Simulation summary

At the HSE06 with spin–orbit coupling level, negative charge carriers (e⁻) in columbite calcium metaniobate (remark: The electrons are so heavy that they may hop rather than move in bands, which the calculation assumes) shows a thermopower at 300 K for a doping level of 1e+18 cm⁻³ of -795 μV K⁻¹, a thermopower at 300 K for a doping level of 1e+19 cm⁻³ of -597 μV K⁻¹, a thermopower at 300 K for a doping level of 1e+20 cm⁻³ of -398 μV K⁻¹ and a thermopower at 300 K for a doping level of 1e+21 cm⁻³ of -201 μV K⁻¹.
According to r²SCAN, GaSeS (space group P1, #1) (remark: signs depend on the cell's orientation) has a second-order nonlinear coefficient d14 of -23.7 pm/V, a second-order nonlinear coefficient d16 of 18.0 pm/V, a second-order nonlinear coefficient d13 of 15.6 pm/V and a second-order nonlinear coefficient d33 of 1.72 pm/V.
According to r²SCAN with spin–orbit coupling, p-type carriers in Mg₃Cu₂Zn₂P₄ (space group P-3m1, #164) (remark: The undoped crystal's own electrons and holes change the coefficient by 10 μV/K or more up to 10²⁰ per cm³ at 300 K, up to 10²⁰ at 600 K and up to 10²⁰ at 900 K, and the second set's often at heavier doping and lower temperature too. Those values, of which some even have their sign reversed, hang on the overlap, and on giving electrons and holes the same relaxation time. r2SCAN can close a real gap. HSE06 gives these bands a gap of 0.13 eV) has a thermopower at 300 K for a doping level of 1e+18 cm⁻³ of -7 μV K⁻¹, a thermopower at 300 K for a doping level of 1e+19 cm⁻³ of -5 μV K⁻¹, a thermopower at 300 K for a doping level of 1e+20 cm⁻³ of 15 μV K⁻¹ and a thermopower at 300 K for a doping level of 1e+21 cm⁻³ of 20 μV K⁻¹.
At the r²SCAN and HSE06 level, Ag2ZnF5 (space group Cc) (remark: has imaginary modes) shows an ε_inf of 6.27, an optical refractive index of 2.50, an optical birefringence of 1.175, a reflectivity below the band gap of 0.184, an electronic polarisability of 16.5 Å³ per formula unit and a maximum polar LO phonon wavenumber of 517 cm⁻¹.
At the r²SCAN level, MoP (space group Pnma) shows an intraband plasma frequency Ωp of 3.5 eV, an rms Fermi velocity of 0.38 ×10⁶ m/s, an electronic density of states N(EF) for both spin directions of 0.47 per eV per atom, an electron-phonon coupling parameter λep of 0.45, an electron–phonon transport coupling constant λtr of 0.47 and a phonon energy ħω where cumulative λtr(ω) reaches λtr/2 of 23 meV.
According to HSE06 with spin–orbit coupling, p-type carriers in BaMg₂(PO₄)₂ (space group R-3, #148) has a thermopower at 600 K for a doping level of 1e+18 cm⁻³ of 800 μV K⁻¹, a thermopower at 600 K for a doping level of 1e+19 cm⁻³ of 602 μV K⁻¹, a thermopower at 600 K for a doping level of 1e+20 cm⁻³ of 404 μV K⁻¹ and a thermopower at 600 K for a doping level of 1e+21 cm⁻³ of 212 μV K⁻¹.
At the r²SCAN+rVV10 level, K₃CeY₂Se₆ (space group C2/m, #12) (temperature: 300 K) shows a wavenumber below which vibrational modes carry 50% of the heat current of 62 cm⁻¹ and a wavenumber below which vibrational modes carry 90% of the heat current of 129 cm⁻¹.
At the r²SCAN with spin–orbit coupling level, negative charge carriers (e⁻) in CuSe₂Cl (space group P2₁/c, #14) (remark: The undoped crystal's own electrons and holes change the coefficient by 10 μV/K or more up to 10¹⁸ per cm³ at 600 K and up to 10¹⁹ at 900 K, and the second set's often at heavier doping and lower temperature too. Those values hang on the gap, and on giving electrons and holes the same relaxation time. r2SCAN usually makes a gap too narrow. HSE06 gives these bands a gap of 1.52 eV) shows a thermopower at 900 K for a doping level of 1e+18 cm⁻³ of -232 μV K⁻¹, a thermopower at 900 K for a doping level of 1e+19 cm⁻³ of -364 μV K⁻¹, a thermopower at 900 K for a doping level of 1e+20 cm⁻³ of -269 μV K⁻¹ and a thermopower at 900 K for a doping level of 1e+21 cm⁻³ of -116 μV K⁻¹.
At the r²SCAN+rVV10 level, Cs₂HgO₂ (space group I4/mmm, #139) (temperature: 300 K) shows a lattice thermal conductivity of 1.6 W m-1 K-1, a lattice thermal conductivity without isotope scattering of 1.6 W m-1 K-1, a phonon thermal conductivity for a grain size of 100 nm of 1.4 W m-1 K-1, a phononic thermal diffusivity of 1.2 mm²/s, a volumetric specific heat at constant volume of 1.38 MJ/(m³ K) and an anharmonic linewidth/frequency (heat-capacity-weighted, %) of 5.7.
At the r²SCAN level, Ca₈N₄Se (space group F-43m, #216) shows a longitudinal piezoelectric e constant maximised over direction of 0.67 C/m², a piezoelectric coefficient d33 maximized over crystal orientation of 14.3 pC/N, a maximum shear piezoelectric coefficient d of 24.8 pC/N, an absolute hydrostatic piezoelectric constant dh of 0.0 pC/N, a longitudinal piezoelectric g constant maximised over direction of 94.6 mV m/N and a highest thickness coupling coefficient k_t² of 3.7 %.
At the r²SCAN+rVV10 level, AgGaTeSe (space group I2₁2₁2₁, #24) (temperature: 300 K) shows a lattice thermal conductivity of 0.59 W m-1 K-1, a lattice thermal conductivity without isotope scattering of 0.60 W m-1 K-1, a phonon thermal conductivity for a grain size of 100 nm of 0.54 W m-1 K-1, a phononic thermal diffusivity of 0.41 mm²/s, a volumetric specific heat at constant volume of 1.46 MJ/(m³ K) and an anharmonic linewidth/frequency (heat-capacity-weighted, %) of 5.9.
According to HSE06, CaV₂O₅ (space group Cmcm, #63) has an ε_inf of 3.30, an optical refractive index of 1.82, an optical birefringence of 0.061, a reflectivity below the band gap of 0.084 and an electronic polarisability of 11.9 Å³ per formula unit.
At the r²SCAN level, anti-ThCr2Si2-type La₂BiO₂ (remark: has imaginary modes; may be too low, without LO-TO splitting) shows a highest phonon frequency ω_max of 523 cm⁻¹.
At the r²SCAN+rVV10 level, Mg₂Ga₂S₅ (space group P-3m1, #164) (temperature: 300 K) shows a median speed of the phonons responsible for heat conduction along the hardest heat-flow direction of 1.6 km/s and a median phonon lifetime (heat-carrying modes, minimum-κ direction) of 44 ps.
According to r²SCAN+rVV10, tetragonal CsAuCl₃ perovskite has a formation energy per atom of -1.3 eV per atom.
At the r²SCAN level, Li2ZnGeO4 (space group Pc) (at 600 K) shows a lattice thermal conductivity of 5.9 W m-1 K-1, a lattice thermal conductivity without isotope scattering of 6.0 W m-1 K-1, a phonon thermal conductivity for a grain size of 100 nm of 4.1 W m-1 K-1, a phononic thermal diffusivity of 1.7 mm²/s, a volumetric specific heat at constant volume of 3.51 MJ/(m³ K) and an anharmonic linewidth/frequency (heat-capacity-weighted, %) of 3.0.